Computed values

| formula | space group | system | functional | remark | result |
|---|---|---|---|---|---|
| NiRh | R-3m | in the CoNi lattice | rVV10 | - | near-Fermi-level density of states (DOS, window half-width ≈ 0.2 eV) 1.676 states/eV per atom; average electron speed at the Fermi level 3.264 10⁵ m/s; largest local magnetic moment (spin contribution) 0.001 μB |
| Co3Cu3La2 | Pmmm | +2.4% equibiaxial strain in (001) | RPBE | doubtful | near-Fermi-level density of states (DOS, window half-width ≈ 0.2 eV) 0.695 states/eV per atom |
| Ag2In | Amm2 | - | PBEsol | - | near-Fermi-level density of states (DOS, window half-width ≈ 0.2 eV) 0.301 states/eV per atom |
| Zn2PdAl | F-43m | - | vdW-DF | - | near-Fermi-level density of states (DOS, window half-width ≈ 0.2 eV) 0.210 states/eV per atom; average electron speed at the Fermi level 12.85 10⁵ m/s |
| HfMoTe8Zr2 | - | isolated sheet | r2SCAN | doubtful | near-Fermi-level density of states (DOS, window half-width ≈ 0.2 eV) 0.284 states/eV per atom |
| Pt2Se3Te | P3m1 | - | r2SCAN+rVV10 | - | near-Fermi-level density of states (DOS, window half-width ≈ 0.2 eV) 0.269 states/eV per atom |
| WMoC2 | Pmm2 | +3.38% shear strain between [100] and [010] | PBE | - | near-Fermi-level density of states (DOS, window half-width ≈ 0.2 eV) 0.189 states/eV per atom; average electron speed at the Fermi level 5.042 10⁵ m/s |
| MoNbSe4 | - | isolated sheet | PBEsol | - | near-Fermi-level density of states (DOS, window half-width ≈ 0.2 eV) 0.639 states/eV per atom |